First-principles data

Sb(N3)3 (antimony triazide) (space group P-1), (001) facet
functional: r²SCAN+rVV10
E_surf: 0.23 J m-2

ordered CsSe0.5S0.5 (space group P31m), (11-20) facet
functional: r2SCAN meta-GGA
E_surf: 0.19 J m-2

Ga4SiO8 (space group C2/m), (71-1) facet
functional: r2SCAN meta-GGA
E_surf: 1.22 J m-2

Sc4V23NiGe24 (space group C2), (11-1) facet
functional: r2SCAN meta-GGA
E_surf: 1.85 J m-2

ZrFe3Ge2 (space group P63/mmc), (10-12) surface
functional: r2SCAN meta-GGA
E_surf: 1.97 J m-2

perovskite-type YRh3B, (100) facet
functional: r2SCAN meta-GGA
E_surf: 2.20 J m-2

MoTe (space group P6_3/m), (31-40) facet
functional: r²SCAN+rVV10
E_surf: 0.18 J m-2

MgTiPt2 (space group Fm-3m), (111) facet
functional: r2SCAN meta-GGA
E_surf: 1.50 J m-2

TlIn3S5 (space group C2/m), (401) facet
functional: r2SCAN meta-GGA
E_surf: 0.35 J m-2

La2GaN3 (space group C2/c), (10-1) facet
functional: r2SCAN meta-GGA
E_surf: 1.07 J m-2

ZrB6 (space group Pm-3m), (111) facet
functional: r2SCAN meta-GGA
E_surf: 0.94 J m-2

Zr4Zn3 (space group P6/mmm), (0001) surface
functional: r2SCAN meta-GGA
E_surf: 1.75 J m-2